Relaxed structures from a DFT study of one triplet O2 molecule in amorphous CaMgSi2O6

They can include metastable forms, forms that only their symmetry keeps from distorting, and reference structures, such as a clean host or a free molecule. Many lattices were held, and may come from another functional. Learned potentials proposed many of the starting structures, and made any amorphous part.

A cell of the film with one added O2 (11 Ca, 11 Mg, 68 O and 22 Si atoms, net moment 2 μB), relaxed in r2SCAN+rVV10:
112
Lattice="10.9165 -0.1221 -0.0619 -0.1246 11.3665 -0.1936 -0.0607 -0.1931 11.0046" pbc="T T T"
O 1.901 9.955 0.032
Mg 10.573 2.501 0.283
Mg 2.417 7.998 0.302
O 8.28 8.479 0.277
O 9.055 5.831 0.41
Ca 10.166 10.215 0.574
O 3.733 0.622 0.739
O 9.312 0.969 0.699
O 5.114 3.549 0.661
Si 7.723 0.908 0.935
Si 8.456 7.104 1.135
Ca 6.188 8.893 1.175
Si 2.449 11.01 1.152
O 7.206 2.29 1.59
Ca 0.194 5.799 1.643
O 3.87 6.975 1.552
O 7.074 11.079 1.709
O 2.408 3.397 1.817
O 7.06 6.958 1.919
O 1.235 0.416 1.993
Si 5.912 3.182 1.98
O 10.567 3.512 2.042
O 1.515 7.843 2.025
O 3.349 4.102 2.244
O 9.676 7.329 2.269
O 3.092 10.236 2.431
Si 2.757 7.034 2.728
O 6.491 4.466 2.806
O 9.79 9.929 2.835
Ca 5.119 -0.035 2.888
O 5.073 2.301 3.148
O 2.084 5.703 3.308
Si 9.877 8.454 3.424
O 5.791 8.924 3.399
Si 10.15 3.048 3.53
Si 1.123 0.991 3.584
O 10.452 1.413 3.634
O 2.086 2.222 3.82
O 8.546 3.148 3.795
Mg 6.93 7.113 3.844
Mg 1.806 9.426 3.873
Ca 8.499 0.266 4.003
O 3.308 8.01 3.966
Si 7.365 4.194 4.165
Mg 1.924 4.062 4.301
O 0.244 8.238 4.398
O 8.556 8.176 4.394
Si 4.698 8.653 4.54
O 1.228 11.209 4.484
O 6.341 0.748 4.68
Si 5.449 2.106 4.79
O -0.011 3.948 4.784
O 7.817 5.574 4.828
O 6.315 3.424 5.14
O 5.374 7.33 5.333
O 4.577 9.959 5.461
O 4.267 1.835 5.831
O 8.05 10.306 5.767
Si 8.587 8.796 5.923
O 0.993 6.509 6.008
O 1.944 9.134 5.952
Mg 6.198 10.958 6.061
O 8.725 1.713 6.224
O 2.466 4.262 6.165
Si 0.699 8.173 6.176
O 10.139 8.879 6.436
Ca 2.745 11.103 6.362
Mg -0.023 3.745 6.744
Mg 8.215 5.874 6.799
O 7.771 7.789 6.831
Si 2.106 5.686 6.853
Si 5.064 6.81 6.857
O 6.05 5.537 7.105
O 3.497 6.478 7.053
Ca 10.032 0.016 7.161
Mg 3.576 2.98 7.247
Si 8.25 2.653 7.415
O 9.053 4.102 7.459
O 0.552 2.158 7.613
O 6.685 3.064 7.66
O 5.386 7.956 7.947
O 0.919 7.935 7.954
O 6.332 0.248 8.058
O 0.976 11.169 8.084
O 1.261 5.077 8.157
Si 6.006 4.371 8.335
O 3.019 1.561 8.548
O 9.435 6.568 8.58
O 3.441 9.758 8.553
Si 1.373 1.341 8.735
O 4.477 4.041 8.685
O 8.513 10.553 8.7
O 8.546 1.781 8.803
Si 7.627 0.412 9.019
Si 10.735 7.407 9.047
Mg 1.481 9.611 9.045
Ca 7.765 8.476 9.066
Si 4.42 8.595 9.13
O 6.873 5.047 9.503
Mg 8.889 4.926 9.64
Ca 4.744 0.056 9.715
O 10.493 8.818 9.736
Si 1.08 5.025 9.795
O 3.649 7.424 9.902
O 10.686 4.04 10.126
O 5.548 9.31 10.071
O 0.738 6.625 10.218
O 1.058 1.65 10.288
O 6.897 0.585 10.489
O 2.385 4.666 10.621
Ca 3.179 2.549 10.723
Ca 4.604 5.468 10.865

A cell of the film with one added O2 (11 Ca, 11 Mg, 68 O and 22 Si atoms, net moment 2 μB), relaxed in r2SCAN+rVV10:
112
Lattice="11.6196 -0.3585 -0.2594 -0.3562 11.3331 -0.1725 -0.2551 -0.1723 10.9692" pbc="T T T"
O 8.748 7.403 -0.248
Si 3.244 5.122 -0.057
Mg 4.135 7.852 -0.062
O 11.132 6.441 0.109
O 10.994 9.007 0.101
Si 7.548 10.523 0.053
Ca 4.298 0.256 0.313
O 2.358 6.371 0.378
O 2.77 9.28 0.536
O 6.125 11.102 0.485
Si 10.195 7.703 0.576
Ca 10.8 -0.275 0.812
Si 1.662 2.616 0.783
O 4.504 5.047 0.963
O 8.382 9.944 1.295
O 2.499 1.396 1.356
O 8.866 4.772 1.368
O 8.024 2.234 1.679
Mg 0.868 6.278 1.661
O 1.028 3.728 1.817
O 9.823 7.581 2.144
O 4.192 7.976 2.08
Si 2.723 8.826 2.111
Mg 6.891 0.76 2.333
Si 8.057 3.748 2.319
O 6.451 4.103 2.353
Si 4.968 4.606 2.441
O 5.003 1.029 2.581
O 1.528 7.856 2.592
Mg 8.212 8.589 2.608
O 6.699 7.543 2.848
Mg 2.204 0.389 3.002
O 0.274 0.458 3.016
O 3.984 3.468 3.022
Mg 9.558 5.787 2.986
O 2.815 10.076 3.124
O -0.141 5.521 3.218
Si 5.201 7.391 3.246
Si 0.336 3.98 3.283
O 10.917 2.455 3.359
O 4.807 5.819 3.526
Si 4.5 2.071 3.698
O 6.685 10.95 3.736
O 8.62 4.131 3.793
Si 11.135 0.918 3.934
O 9.607 0.388 4.041
O 3.216 1.334 4.405
O 1.509 3.907 4.412
O 8.587 9.28 4.432
Ca 0.517 7.739 4.639
O 4.691 8.176 4.604
Ca 4.468 10.667 4.609
Si 8.065 10.865 4.564
O 5.615 2.38 4.824
O 9.79 6.831 4.758
Si 9.542 8.297 5.401
O 0.39 1.256 5.547
O 10.95 9.02 5.623
Mg 2.157 2.055 5.849
Ca 5.51 4.529 5.839
Si 1.495 4.79 5.797
O 1.837 6.341 5.774
Ca 9.023 4.686 5.927
O 7.163 6.07 6.015
O 8.138 0.089 6.204
Mg 6.706 1.482 6.235
Si 4.596 7.872 6.221
O -0.02 4.604 6.441
O 3.367 8.889 6.624
O 2.566 3.915 6.652
O 8.593 8.219 6.74
O 7.468 3.257 6.83
O 4.415 6.385 6.761
O 6.022 8.44 6.792
O 5.18 0.38 6.883
Si 7.237 7.342 6.947
Ca 0.142 11.119 7.184
O 2.665 0.962 7.454
Mg 2.78 6.177 7.851
O 5.291 3.727 7.999
O 9.962 4.975 8.037
Si 4.132 0.494 8.111
Si -0.143 4.893 8.093
Si 2.801 9.135 8.176
Ca 8.48 -0.22 8.34
Si 6.793 3.125 8.325
O 1.242 9.434 8.261
O 10.628 0.639 8.399
O 7.195 6.843 8.523
O 10.354 8.011 8.472
Ca 3.097 3.068 8.644
O 0.971 5.945 8.569
O 10.09 9.203 8.561
O 3.687 10.369 8.745
O 7.118 1.596 8.757
O 0.24 3.41 8.764
O 3.126 7.806 9.04
Si 10.91 1.949 9.29
Mg 5.619 5.307 9.339
O 4.306 1.422 9.429
O 3.642 5.187 9.461
O 7.159 4.032 9.649
O 7.12 9.254 9.767
O 9.679 2.692 9.977
Si 7.111 7.633 9.967
Ca 0.85 7.88 10.041
Ca 9.191 4.9 10.17
O 5.728 7.04 10.53
O 8.637 0.141 10.575
Mg 7.959 2.03 10.604
O 0.24 1.766 10.834
O 2.306 3.461 10.821

A cell of the film with one added O2 (11 Ca, 11 Mg, 68 O and 22 Si atoms, net moment 2 μB), relaxed in r2SCAN+rVV10:
112
Lattice="11.6196 -0.3585 -0.2594 -0.3562 11.3331 -0.1725 -0.2551 -0.1723 10.9692" pbc="T T T"
O 8.624 7.344 -0.255
O 6.499 2.709 -0.106
Si 3.306 5.094 -0.078
Mg 4.038 7.844 -0.061
O 10.854 8.933 -0.127
O 11.046 6.394 0.082
Si 7.562 10.57 0.138
Ca 4.294 0.173 0.258
Mg 8.668 2.358 0.319
O 2.372 6.324 0.346
Si 10.09 7.664 0.498
O 5.51 2.49 0.591
O 2.723 9.309 0.587
O 6.099 11.015 0.591
Ca 10.506 10.957 0.613
Si 1.735 2.565 0.754
O 4.535 5.053 0.988
O 8.777 4.239 1.17
O 2.53 1.309 1.316
O 8.43 9.931 1.324
Mg 0.844 6.254 1.594
O 1.113 3.64 1.814
O 9.733 7.567 2.076
O 4.129 7.967 2.119
Si 2.656 8.799 2.14
O 7.988 2.089 2.224
Mg 6.797 0.605 2.485
Si 8.044 3.695 2.51
Si 4.957 4.578 2.461
O 6.485 4.2 2.576
O 1.459 7.807 2.568
Mg 8.141 8.595 2.652
O 4.904 0.805 2.751
O 6.637 7.503 2.846
O 0.27 0.391 3.024
Mg 2.216 0.357 3.011
O 4.03 3.361 2.961
O -0.16 5.432 3.076
Mg 9.725 5.903 3.097
Si 0.349 3.921 3.232
O 10.921 2.394 3.296
Si 5.142 7.349 3.262
O 2.671 9.967 3.261
O 4.707 5.782 3.547
Si 4.461 1.993 3.757
O 8.733 4.368 3.795
O 6.697 10.741 3.793
Si 11.116 0.868 3.931
O 9.601 0.321 4.085
O 3.123 1.358 4.437
O 1.488 3.93 4.398
O 8.633 9.215 4.493
Ca 4.467 10.588 4.604
Si 8.073 10.797 4.633
O 4.655 8.086 4.652
O 5.606 2.31 4.841
O 10.048 6.901 4.813
Ca 0.841 8.001 4.765
Si 9.714 8.356 5.436
O 0.341 1.279 5.558
Ca 5.713 4.571 5.632
O 11.076 9.172 5.554
Si 1.481 4.805 5.782
O 1.926 6.337 5.805
Mg 2.09 2.071 5.877
O 7.288 6.257 5.94
Ca 9.12 4.83 5.961
O 8.124 0.052 6.253
Mg 6.657 1.45 6.343
Si 4.694 7.889 6.284
O -0.04 4.654 6.415
O 7.499 3.414 6.614
O 3.379 8.815 6.649
O 2.493 3.91 6.674
O 6.131 8.58 6.68
O 5.104 0.249 6.838
O 8.836 8.278 6.841
Si 7.383 7.516 6.895
O 4.6 6.436 6.974
Ca 0.123 11.166 7.214
O 2.608 0.933 7.439
O 5.25 3.751 7.723
Mg 2.785 6.131 7.826
Si 4.066 0.419 8.061
Si 6.796 3.296 8.107
Si -0.125 4.851 8.084
O 10.005 4.987 8.063
Si 2.714 9.07 8.162
O 1.145 9.34 8.159
Ca 8.41 -0.008 8.449
O 7.044 1.73 8.409
O 7.192 7.037 8.447
O 10.613 0.571 8.477
Ca 3.223 3.063 8.59
O 0.997 5.881 8.569
O 0.233 3.343 8.695
O 3.561 10.319 8.745
Mg 5.549 5.593 8.838
O 3.007 7.762 9.054
Si 10.931 1.922 9.292
O 7.116 4.391 9.253
O 4.314 1.344 9.354
O 3.694 5.164 9.436
O 7.216 9.371 9.788
O 9.701 2.691 9.949
Si 7.064 7.738 9.921
Ca 0.688 7.801 9.902
Ca 9.091 4.9 10.094
O 5.627 7.215 10.386
O 8.596 0.292 10.756
O 0.272 1.756 10.825
O 2.387 3.413 10.797

A cell of the film with one added O2 (11 Ca, 11 Mg, 68 O and 22 Si atoms, net moment 2 μB), relaxed in r2SCAN+rVV10:
112
Lattice="11.6196 -0.3585 -0.2594 -0.3562 11.3331 -0.1725 -0.2551 -0.1723 10.9692" pbc="T T T"
O 10.78 8.94 -0.151
Si 3.198 5.139 -0.086
O 8.629 7.279 -0.145
Mg 4.051 7.844 -0.103
O 0.349 2.079 0.013
O 11.097 6.402 0.088
Si 7.531 10.499 0.099
O 2.327 6.414 0.314
Ca 4.304 0.286 0.353
Si 10.125 7.648 0.527
O 2.788 9.3 0.543
O 6.108 11.084 0.522
Ca 10.782 -0.327 0.777
Si 1.615 2.706 0.821
O 4.396 5.035 0.997
O 2.477 1.509 1.407
O 8.931 4.737 1.388
O 8.38 9.975 1.354
Mg 0.855 6.282 1.648
O 8.017 2.224 1.692
O 1.066 3.88 1.842
O 9.871 7.606 2.13
O 4.198 7.979 2.094
Si 2.734 8.831 2.112
O 6.452 4.13 2.24
Si 8.054 3.747 2.311
Mg 6.907 0.744 2.371
Si 4.971 4.617 2.436
O 5.016 1.052 2.585
O 1.533 7.859 2.581
Mg 8.27 8.607 2.66
O 6.746 7.552 2.76
O 0.274 0.426 2.991
Mg 2.214 0.418 3.014
Mg 9.546 5.808 3
O 4.03 3.494 3.109
O 2.813 10.086 3.125
Si 5.262 7.406 3.215
O 10.94 2.445 3.308
Si 0.33 4.019 3.306
O -0.155 5.559 3.28
O 4.884 5.835 3.524
Si 4.536 2.073 3.733
O 8.555 4.155 3.806
O 6.695 10.959 3.793
Si 11.146 0.906 3.904
O 9.624 0.359 4.043
O 3.245 1.336 4.425
O 1.497 3.905 4.438
O 8.553 9.259 4.531
Ca 0.525 7.749 4.63
O 4.83 8.184 4.604
Ca 4.467 10.648 4.629
Si 8.081 10.867 4.608
O 5.669 2.355 4.848
O 9.8 6.856 4.79
O 0.405 1.265 5.517
Si 9.577 8.309 5.473
O 10.976 9.063 5.585
Mg 2.163 2.081 5.837
Ca 5.634 4.545 5.795
Si 1.471 4.792 5.819
O 1.829 6.34 5.8
Ca 9.072 4.685 5.931
O 7.272 6.117 6.045
O 8.201 0.112 6.246
Si 4.712 7.866 6.217
Mg 6.733 1.46 6.289
O -0.052 4.588 6.442
O 3.465 8.876 6.576
O 2.533 3.925 6.689
O 4.49 6.379 6.749
O 7.506 3.278 6.843
O 6.126 8.446 6.825
O 5.207 0.325 6.884
O 8.743 8.224 6.908
Si 7.346 7.356 7.021
Ca 0.159 11.122 7.152
O 2.699 0.969 7.416
Mg 2.81 6.126 7.8
O 5.296 3.717 7.947
Si 4.142 0.458 8.092
Si -0.154 4.843 8.103
O 9.979 5.004 8.062
Si 2.788 9.078 8.087
O 1.213 9.3 8.053
Si 6.789 3.115 8.315
Ca 8.479 -0.286 8.373
O 10.663 0.523 8.521
Ca 3.134 3.045 8.641
O 1.001 5.854 8.563
O 7.201 6.809 8.571
O 7.092 1.567 8.704
O 0.173 3.337 8.743
O 3.612 10.334 8.708
O 3.088 7.77 8.983
Si 10.85 1.914 9.323
Mg 5.6 5.307 9.285
O 4.338 1.38 9.415
O 3.645 5.162 9.448
O 7.099 3.994 9.671
O 7.113 9.206 9.837
O 1.743 0.202 9.856
O 9.557 2.657 9.87
Ca 0.709 7.802 9.863
Si 7.053 7.585 10.022
Ca 9.141 4.855 10.164
O 0.729 10.752 10.364
O 5.638 7.013 10.507
O 8.594 0.121 10.588
Mg 7.886 1.993 10.6
O 2.232 3.488 10.772

A cell of the film with one added O2 (11 Ca, 11 Mg, 68 O and 22 Si atoms, net moment 2 μB), relaxed in r2SCAN+rVV10:
112
Lattice="11.6196 -0.3585 -0.2594 -0.3562 11.3331 -0.1725 -0.2551 -0.1723 10.9692" pbc="T T T"
O 8.684 7.314 -0.221
O 10.873 8.95 -0.161
Si 3.224 5.137 -0.051
Mg 4.077 7.846 -0.062
O 11.116 6.41 0.09
Si 7.542 10.499 0.059
Ca 4.301 0.247 0.33
O 2.336 6.392 0.366
Si 10.156 7.674 0.506
O 6.118 11.064 0.506
O 2.753 9.294 0.555
Ca 10.824 -0.327 0.693
Si 1.691 2.638 0.812
O 4.455 5.059 0.999
O 8.419 9.938 1.277
O 2.54 1.429 1.388
O 8.909 4.76 1.356
O 8.029 2.24 1.67
Mg 0.854 6.282 1.662
O 1.08 3.777 1.826
O 9.865 7.613 2.103
O 4.183 7.973 2.102
Si 2.719 8.826 2.126
Mg 6.914 0.754 2.332
Si 8.066 3.76 2.301
O 6.463 4.127 2.293
Si 4.983 4.625 2.455
O 5.034 1.044 2.595
O 1.516 7.86 2.599
Mg 8.253 8.611 2.625
O 6.721 7.57 2.788
O 0.285 0.361 2.936
Mg 2.224 0.386 3.014
Mg 9.575 5.808 2.967
O 4.027 3.49 3.087
O 2.823 10.068 3.149
O -0.149 5.498 3.232
Si 5.239 7.414 3.243
O 10.962 2.369 3.26
Si 0.338 3.959 3.28
O 4.865 5.839 3.545
Si 4.537 2.074 3.727
O 6.713 10.897 3.698
O 8.605 4.177 3.779
Si 11.166 0.83 3.859
O 9.647 0.27 4.019
O 3.247 1.331 4.414
O 1.494 3.877 4.427
O 8.548 9.219 4.516
O 4.777 8.199 4.622
Ca 4.496 10.676 4.606
Si 8.062 10.821 4.568
Ca 0.544 7.757 4.654
O 9.817 6.842 4.783
O 5.653 2.357 4.859
O 0.441 1.184 5.465
Si 9.571 8.292 5.47
O 9.701 2.379 5.606
O 10.971 9.041 5.613
Mg 2.166 2.055 5.835
Ca 5.552 4.561 5.841
Si 1.519 4.789 5.794
O 1.87 6.338 5.766
Ca 9.023 4.789 5.918
O 7.201 6.169 5.992
O 8.111 0.064 6.197
Si 4.668 7.903 6.241
Mg 6.697 1.484 6.328
O 0.013 4.608 6.445
O 2.594 3.916 6.645
O 3.416 8.9 6.629
O 9.777 2.146 6.809
O 7.408 3.375 6.824
O 4.468 6.418 6.781
O 6.088 8.493 6.829
O 5.158 0.354 6.899
O 8.717 8.214 6.895
Si 7.294 7.383 6.997
Ca 0.174 11.099 7.172
O 2.649 0.974 7.466
Mg 2.814 6.162 7.842
O 5.263 3.746 8.024
O 9.995 4.956 8.045
Si 4.109 0.486 8.123
Si -0.121 4.835 8.096
Si 2.782 9.117 8.159
O 1.21 9.37 8.188
Ca 8.486 -0.288 8.338
Si 6.771 3.154 8.316
O 7.168 6.81 8.541
O 10.701 0.467 8.555
O 7.129 1.6 8.64
Ca 3.1 3.071 8.649
O 1.01 5.863 8.583
O 0.238 3.321 8.736
O 3.615 10.37 8.766
O 3.096 7.796 9.032
Si 10.936 1.875 9.325
O 4.316 1.416 9.436
Mg 5.606 5.302 9.366
O 3.642 5.194 9.477
O 7.141 3.987 9.686
O 7.122 9.221 9.779
O 9.672 2.633 9.928
Ca 0.754 7.837 9.934
Si 7.075 7.602 9.988
Ca 9.195 4.853 10.158
O 5.677 7.035 10.534
O 8.588 0.135 10.551
Mg 7.937 2.021 10.574
O 2.3 3.469 10.809
O 0.248 1.78 10.902

A cell of the film with one added O2 (11 Ca, 11 Mg, 68 O and 22 Si atoms, net moment 2 μB), relaxed in r2SCAN+rVV10:
112
Lattice="11.6196 -0.3585 -0.2594 -0.3562 11.3331 -0.1725 -0.2551 -0.1723 10.9692" pbc="T T T"
O 8.677 7.38 -0.199
Si 3.278 5.06 -0.054
Mg 4.092 7.752 -0.057
O 10.881 9.045 -0.102
O 11.099 6.468 0.08
Si 7.542 10.518 0.098
Ca 4.301 0.212 0.339
O 2.377 6.305 0.388
Si 10.152 7.737 0.477
O 2.85 9.274 0.466
O 6.128 11.097 0.544
Si 1.683 2.596 0.733
Ca 10.801 -0.228 0.752
O 4.49 4.964 1.026
O 2.427 1.328 1.336
O 8.404 9.941 1.325
O 8.726 4.887 1.381
Mg 0.854 6.268 1.643
O 7.987 2.293 1.651
O 1.157 3.733 1.776
Si 2.729 8.839 2.029
O 9.862 7.698 2.092
O 4.108 7.892 2.139
Si 8.034 3.79 2.338
Mg 6.867 0.817 2.357
O 1.396 8.002 2.394
Si 4.931 4.574 2.518
O 4.976 1.067 2.583
O 6.427 4.082 2.561
Mg 8.127 8.575 2.629
O 6.624 7.52 2.821
Mg 2.241 0.391 3.003
O -0.241 5.373 3.035
Mg 9.601 5.808 2.982
O 2.878 10.097 3.013
O 11.115 2.175 3.108
O 3.948 3.452 3.131
O 0.278 0.02 3.171
Si 0.359 3.898 3.202
Si 5.148 7.359 3.3
O 4.771 5.792 3.6
Ca -0.138 9.005 3.667
O 6.666 10.971 3.739
Si 4.492 2.047 3.759
O 8.725 4.094 3.78
Si 11.17 0.748 3.943
O 9.613 0.313 4.05
O 3.211 1.28 4.445
O 1.441 3.932 4.402
O 8.446 9.231 4.507
Si 8.026 10.851 4.591
O 9.804 6.972 4.667
O 4.728 8.122 4.702
Ca 4.467 10.629 4.657
O 5.614 2.312 4.885
O 1.656 8.819 5.305
O 1.831 10.035 5.401
Si 9.53 8.338 5.467
O 10.799 9.295 5.55
O 0.396 1.22 5.557
Ca 5.655 4.53 5.761
Si 1.539 4.785 5.806
Mg 2.158 1.983 5.904
Ca 9.144 4.674 5.916
O 2.102 6.251 5.917
O 7.328 6.087 6.028
O 8.125 0.091 6.225
Mg 6.687 1.456 6.326
Si 4.771 7.844 6.338
O -0.002 4.664 6.443
O 2.512 3.769 6.644
O 7.535 3.275 6.791
O 6.231 8.46 6.768
O 3.609 8.865 6.815
O 5.179 0.298 6.944
O 8.798 8.18 6.929
O 4.665 6.379 6.994
Si 7.397 7.328 7.001
Ca 0.148 11.114 7.266
O 2.672 0.915 7.525
Mg 2.805 6.167 7.826
O 5.32 3.698 7.879
Si -0.127 4.875 8.1
O 9.989 5 8.064
Si 4.139 0.448 8.177
O 1.26 9.372 8.221
Si 6.828 3.155 8.273
Si 2.832 9.094 8.256
Ca 8.438 -0.282 8.357
O 10.578 0.564 8.472
Ca 3.199 3.058 8.608
O 1.016 5.86 8.634
O 7.224 6.827 8.556
O 7.137 1.613 8.694
O 0.171 3.349 8.717
O 3.645 10.357 8.872
Mg 5.598 5.416 9.065
O 3.079 7.741 9.09
Si 10.858 1.928 9.292
O 4.369 1.406 9.461
O 3.69 5.151 9.475
O 7.128 4.082 9.582
O 7.11 9.252 9.805
Ca 0.786 7.807 9.93
O 9.637 2.684 9.986
Si 7.068 7.628 9.988
Ca 9.147 4.894 10.175
O 5.675 7.039 10.492
O 8.604 0.145 10.594
Mg 7.903 2.025 10.582
O 0.204 1.777 10.839
O 2.354 3.389 10.757

A cell of the film with one added O2 (11 Ca, 11 Mg, 68 O and 22 Si atoms, net moment 2 μB), relaxed in r2SCAN+rVV10:
112
Lattice="11.6196 -0.3585 -0.2594 -0.3562 11.3331 -0.1725 -0.2551 -0.1723 10.9692" pbc="T T T"
Si 3.28 5.104 -0.061
O 8.653 7.434 -0.131
O 10.889 9.066 -0.12
Mg 4.109 7.827 -0.011
O 11.071 6.489 0.059
Si 7.571 10.572 0.092
Ca 4.338 0.247 0.316
O 2.357 6.34 0.356
Si 10.157 7.771 0.491
O 2.952 9.388 0.582
O 6.516 -0.167 0.698
Ca 10.828 -0.193 0.698
Si 1.683 2.622 0.717
O 4.478 5.069 1.033
O 2.436 1.349 1.302
O 8.421 9.995 1.325
O 8.78 4.908 1.352
O 8.037 2.312 1.646
Mg 0.824 6.263 1.608
O 1.115 3.739 1.755
O 9.906 7.754 2.113
Si 2.702 8.851 2.101
O 4.07 7.903 2.249
Si 8.061 3.825 2.305
O 1.344 8.009 2.285
Mg 6.884 0.856 2.355
O 6.44 4.086 2.44
Si 4.953 4.591 2.488
O 4.97 1.037 2.57
Mg 8.143 8.599 2.604
O 6.615 7.571 2.799
Mg 2.258 0.415 2.965
O 3.965 3.445 3.048
Mg 9.627 5.852 2.975
O 0.28 0.12 3.095
O -0.218 5.407 3.055
O 11.077 2.249 3.166
Si 0.369 3.929 3.209
O 2.675 10.029 3.211
Si 5.17 7.357 3.349
O 4.842 5.772 3.62
Ca -0.031 9.173 3.619
Si 4.503 2.059 3.725
O 8.694 4.162 3.765
O 6.642 11.024 3.753
Si 11.156 0.784 3.917
O 9.606 0.327 4.007
O 1.507 3.926 4.347
O 3.244 1.264 4.416
O 8.412 9.262 4.485
Si 8.02 10.887 4.574
O 9.759 6.982 4.684
Ca 4.444 10.61 4.671
O 5.622 2.381 4.835
O 4.787 8.089 4.774
O 1.473 8.304 5.223
Si 9.523 8.386 5.423
O 0.393 1.164 5.53
O 10.782 9.362 5.477
Si 1.649 4.622 5.819
Ca 5.627 4.597 5.77
Mg 2.184 1.775 5.916
Ca 9.12 4.764 5.889
O 2.472 5.959 5.967
O 7.298 6.183 6.043
O 0.848 7.673 6.076
O 8.152 0.153 6.204
Mg 6.699 1.512 6.263
O 0.088 4.725 6.405
Si 4.793 7.895 6.418
O 2.451 3.495 6.651
O 7.52 3.329 6.771
O 6.234 8.565 6.843
O 3.53 8.862 6.788
O 5.217 0.318 6.915
O 8.812 8.269 6.906
Si 7.412 7.421 7.021
O 4.759 6.471 7.173
Ca 0.1 11.094 7.276
O 2.682 0.751 7.513
O 5.295 3.715 7.853
Mg 2.859 6.2 7.905
O 10.019 5.053 8.004
Si -0.097 4.924 8.056
Si 4.176 0.414 8.155
Ca 8.412 -0.231 8.337
Si 6.812 3.204 8.254
Si 2.82 9.124 8.271
O 1.252 9.421 8.277
O 10.568 0.62 8.444
Ca 3.213 3.045 8.621
O 1.032 5.921 8.601
O 7.305 6.899 8.574
O 7.144 1.675 8.704
O 0.182 3.406 8.698
O 3.731 10.329 8.864
Mg 5.592 5.505 9.001
O 3.061 7.789 9.139
Si 10.861 1.982 9.261
O 4.379 1.396 9.424
O 7.109 4.171 9.532
O 3.698 5.158 9.466
O 7.13 9.306 9.806
Ca 0.771 7.821 9.947
O 9.648 2.747 9.961
Si 7.079 7.686 10.001
Ca 9.132 4.957 10.117
O 5.668 7.107 10.463
O 8.637 0.188 10.573
Mg 7.935 2.06 10.576
O 0.218 1.813 10.796
O 2.376 3.422 10.771

A cell of the film with one added O2 (11 Ca, 11 Mg, 68 O and 22 Si atoms, net moment 2 μB), relaxed in r2SCAN+rVV10:
112
Lattice="11.3417 0.0583 -0.0008 0.0587 11.3937 -0.252 0.0014 -0.2526 11.0166" pbc="T T T"
Ca 4.455 11.014 -0.167
Si 7.028 3.879 0.264
O 0.446 4.914 0.404
O 3.262 9.103 0.427
O 3.696 2.108 0.511
Ca 9.749 6.092 0.683
Ca 11.141 1.527 0.898
O 7.456 6.789 0.949
Si 4.069 7.756 0.881
Ca 8.112 0.11 1.018
O 10.762 8.388 0.994
O 5.644 3.787 1.079
O 8.265 4.289 1.308
Si 4.401 2.975 1.741
O 5.408 8.308 1.821
Ca 1.409 9.011 1.864
O 9.147 1.912 1.968
Mg 1.502 4.405 2.01
O 3.13 7.021 1.951
O 0.091 11.088 2.026
Si 6.912 7.588 2.199
O 2.811 11.253 2.181
O 3.406 4.024 2.422
O 0.545 2.802 2.53
O 4.917 1.681 2.62
Si 8.591 3.269 2.555
O 7.966 8.723 2.605
Mg 9.902 8.497 2.756
O 10.049 6.485 2.917
O 6.999 0.041 2.964
O 2.523 0.77 3.223
O 7.184 3.259 3.371
O 6.444 6.697 3.53
Si 5.677 0.646 3.631
O 9.702 3.877 3.648
O 1.264 5.578 3.553
Mg 3.243 5.923 3.616
Si 10.986 11.306 3.563
Mg 4.814 8.87 3.725
O 0.408 8.116 3.751
O 9.83 10.206 3.85
Si 11.041 2.893 3.877
Si 11.333 6.587 3.899
Mg 7.887 10.116 3.989
O 4.912 10.792 4.015
O 10.372 1.425 4.318
O 3.569 7.687 4.691
O 0.84 11.117 4.654
Si 6.832 2.941 4.909
O 6.559 8.789 4.942
O 6.077 1.508 4.982
Si 6.732 7.145 5.115
O 0.475 3.225 5.219
O 3.403 5.047 5.425
Mg 9.306 4.927 5.462
O 10.925 6.212 5.457
O 5.832 4.01 5.59
O 7.984 6.351 5.705
Ca 0.191 9.249 5.715
O 8.163 3.064 5.79
O 7.788 11.017 5.83
Mg 5.786 10.546 5.901
Mg 0.403 1.383 6.085
O 5.517 6.771 6.155
Si 4.068 7.526 6.241
Si 4.377 4.167 6.328
Ca 1.329 4.996 6.25
O 3.693 2.675 6.42
O 9.411 8.791 6.453
Mg 8.88 1.453 6.677
O 4.454 9.122 6.653
Si 8.83 10.224 6.851
O 10.124 11.227 6.877
O 4.046 0.109 7.009
O 1.849 9.71 7.192
O 1.721 1.203 7.445
Si 3.272 1.509 7.44
O 10.536 2.361 7.449
Si 3.382 10.134 7.414
O 9.372 4.76 7.535
O 3.145 6.996 7.452
Ca 9.05 7.034 7.719
Ca 7.053 4.002 7.801
O 4.737 4.606 7.842
O 7.948 10.145 8.218
O 7.884 1.899 8.296
Si 10.312 3.69 8.317
O 0.417 4.36 8.664
Ca 0.22 0.041 8.876
O 3.758 1.803 8.972
Mg 3.737 5.789 9.024
O 3.595 10.142 8.992
O 7.256 7.797 9.106
Ca 2.095 8.394 9.261
Si 7.576 9.311 9.572
Si 8.648 1.897 9.708
O 9.596 3.287 9.749
O 1.929 6.226 9.726
O 10.153 7.137 9.694
O 0.195 9.442 9.844
O 6.962 4.605 10.009
Si 1.24 4.829 10.038
O 2.578 3.829 10.104
O 9.595 0.705 10.217
Si 2.777 2.206 10.208
O 1.413 1.393 10.344
Mg 6.542 6.489 10.308
Si 10.393 8.538 10.471
O 8.939 9.345 10.536
O 6.537 10.154 10.468
O 4.633 6.701 10.591
O 7.425 2.092 10.825
